r2SCAN predicts that CsMg2Mn2As3 (No. 99) has an E_form of -0.7 eV atom⁻¹.